Computed values

FeNiCu2 in P4mm, (110) surface, 3.5 Å film
functional: DFT-LDA
remark: doubtful: it includes the strain energy of another functional's geometry
E_surf: 2.71 J/m2

tetragonal InRh2Np2 (100) surface in P4/mbm, no. 127, 3.7 Å film
functional: HSE06 hybrid DFT
vacuum work function: 2.94 eV

monoclinic ordered PbS0.4Te0.6 in C2/m, no. 12, point defect Se_{Te} (site 1 of 2), 1 in 9
functional: r2SCAN meta-GGA
computed largest spacing between adjacent energy levels near the Fermi level: 0.857 eV
computed occupied-unoccupied gap: 0.857 eV

monoclinic Zr5HfN5 (100) surface in C2/m, no. 12, 4.8 Å film
functional: DFT (PBEsol)
computed band-gap energy: 0.00 eV

LiKS, (100)-oriented slab, about 13 Å thick, with Rb for the outermost K
functional: HSE06 hybrid DFT
electron affinity χ: 1.18 eV

orthorhombic VAl2O5 (010) surface in Cmcm, no. 63, 9.3 Å film
functional: HSE06 hybrid DFT
remark: doubtful: it includes the strain energy of another functional's geometry
E_surf: 1.32 J/m2

tetragonal In6YCa in P4/mmm, no. 123, point defect Hf_{Y}, 1 in 4
functional: r2SCAN meta-GGA
lattice parameter a: 4.629 Å
cell parameter along the c axis: 9.234 Å
doped-site bond distance d_avg, averaged over the 12 nearest neighbours: 3.213 Å
volume change per atom: -1.417 %

In3Al2PSb4 in R3m, (11-20) surface, 4.4 Å film
functional: PBEsol+D3
electron affinity χ: 3.53 eV

monoclinic MnMgRbCl6 (100) surface in C2, no. 5, 9.8 Å film
functional: HSE06 hybrid DFT
E_surf: 0.12 J/m2

rhombohedral BiY4Mg3 (11-20) surface in R-3m, no. 166, 5.3 Å film
functional: HSE12s
vacuum work function: 3.47 eV

Au4Ag7Sb in C2/m
functional: DFT-LDA
remark: doubtful: it includes the strain energy of another functional's geometry
heat of formation: 0.01 eV per atom

orthorhombic Ni5Pt6Co in Cmmm, no. 65
functional: r2SCAN meta-GGA
electronic density of states near the Fermi level (within about 0.4 eV): 0.970 states/eV per atom
spin polarisation in the vicinity of the Fermi level: -61.06 %
largest single-site spin moment (m_max): 2.230 μ_B

tetragonal Pd3PtNi4Ge2Ti2 in I4mm, no. 107
functional: DFT (PBEsol)
heat of formation: -0.42 eV per atom

orthorhombic TiGeO4 in P21212, no. 18, point defect V_{O}⁰ (next to 2 Ge and 1 Ti), 24-atom cell, from the pure elements
functional: HSE06 hybrid DFT
defect formation energy: 4.19 eV

rhombohedral NiPtFe2 in R-3m, no. 166
functional: r2SCAN meta-GGA
remark: without LO-TO splitting
highest phonon wavenumber at q = 0 (without LO–TO splitting): 262 cm⁻¹

Ta2TiC3 in Pmmm, neutral Ti-on-Ta antisite (site 2 of 3), 48-atom cell
functional: r2SCAN meta-GGA
mean radial displacement of the defect's first coordination shell (positive outward): -0.011 Å
max. displacement of host atoms: 0.019 Å

monoclinic MoTaSe4 in Pm, no. 6, 2D sheet, 3 layers
functional: r2SCAN+D3(BJ)
nearest-neighbor distance averaged over all atoms: 2.548 Å
thickness t measured between outermost atomic centres: 16.10 Å
average interlayer spacing: 6.378 Å

tetragonal GaNi14Mo in P4/mmm, no. 123, point defect H_{i}⁰, 32-atom cell, from the pure elements
functional: DFT (PBEsol)
defect formation energy: -0.24 eV

trigonal Al2Zn2MgCa in P-3m1, no. 164
functional: v2-sregTM
electronic density of states near the Fermi level (within about 0.4 eV): 0.385 states/eV per atom

Mo2RhNi in Pmmm, (110) surface, 4.4 Å film
functional: DFT-LDA
vacuum work function: 5.17 eV

trigonal Ag3CaSr2 (10-10) surface in P-3m1, no. 164, 9.3 Å film
functional: SOGGA
vacuum work function: 2.71 eV

Mg2Zn3S5 in Imm2, neutral Zn vacancy (site 2 of 2), 30-atom cell
functional: DD-RSH-CAM
computed largest spacing between adjacent energy levels near the Fermi level: 3.063 eV
computed occupied-unoccupied gap: 0.000 eV
net spin magnetization integrated over the cell: 2 μ_B
largest single-site spin moment (m_max): 0.432 μ_B

Cu7P in Fm-3m, neutral H interstitial, 32-atom cell
functional: HSE06 hybrid DFT
electronic density of states near the Fermi level (within about 0.4 eV): 0.211 states/eV per atom

monoclinic ordered MgGa1.5Al0.5O4 in C2/m, no. 12, point defect V_{O}⁰ (next to 2 Ga and 2 Mg), 28-atom cell, from the pure elements
functional: optB88-vdW
remark: doubtful: it includes the strain energy of another functional's geometry
defect formation energy: 5.29 eV

orthorhombic Ni3Co2As2 in Ibam, no. 72
functional: DFT (PBEsol)
electronic density of states near the Fermi level (within about 0.4 eV): 0.863 states/eV per atom

CsBrF6 in R-3m, (11-20) surface, 5.8 Å film
functional: r2SCAN-L
ionisation energy: 7.98 eV

B2 RuAl in Pm-3m, Pd substituting for Ru, 1 in 16
functional: optB86b-vdW
remark: doubtful: it includes the strain energy of another functional's geometry
substitution energy E_sub: -1.00 eV

cubic RhLaBa2O6 (110) surface in Fm-3m, no. 225, 12.0 Å film
functional: BLYP
computed band-gap energy: 0.00 eV

monoclinic YLa5As6 in C2/m, no. 12, point defect Y_{i}⁰, 36-atom cell
functional: r2SCAN meta-GGA
max. displacement of host atoms: 0.432 Å

A15 PtMo3 in Pm-3n, no. 223
functional: HSE06 hybrid DFT
computed band-gap energy: 0.00 eV
measured: band gap = 0 eV (A15, a metal, no gap)

La8As3PSe4 in C2
functional: AM05
remark: doubtful: it includes the strain energy of another functional's geometry
energy of mixing ΔE_mix (reference states: La2AsSe and La2PSe, both in space group C2/c): 0.483 meV/atom

BaSrCl4 in R-3m, (11-20) surface, 7.5 Å film
functional: MACE-MPA-0 (machine-learned potential)
E_surf: 0.26 J/m2